* palladium disulfide/platinum ditelluride van der Waals heterostructure: r2SCAN+rVV10 interface dipole 0.017 eV